First-principles data

ZrTi2VC4 (Cmmm) / DFT (r2SCAN) / net magnetic moment 0.0 μB per atom
Pt31IrS32 (Immm) / DFT (r2SCAN) / bulk modulus 144 GPa
orthorhombic S5 Zr1(021) (Cmcm) / r²SCAN+D4 (remark: perhaps lowered by a distortion) / surface energy 0.1 J/m²
tetragonal Ag12 Ba1(101) (I4/mmm) / DFT (r2SCAN) (remark: on the BaAg4 side of (101), next to Ag and Ba) / barrier to splitting gaseous H2O in r2SCAN 0.16 eV / barrier to splitting adsorbed H2O in r2SCAN 0.89 eV / transition-state energy for splitting H2O in r2SCAN 0.156 eV / energy of H2O's fragments side by side in r2SCAN -0.88 eV
monoclinic Bi2 Ir1(001) (P21/c) / r²SCAN+rVV10 / surface energy 1.1 J/m²
monoclinic Cu2 In2 Mg1 S5 (Cm) / hybrid DFT (HSE06) / calculated least direct gap 1.26 eV / calculated band gap with spin-orbit coupling 1.25 eV
AlO (Pnnm) / DFT (r2SCAN) / depth of the self-trapped hole's level 1.10 eV / hole self-trapping energy 0.01 eV
Ru3Al2Ge (P-3m1) / DFT (r2SCAN) / density 8.97 g/cm³ / energy above competing phases -17 meV/atom / cohesive energy 5.60 eV/atom / states at Fermi level 0.54 per eV per atom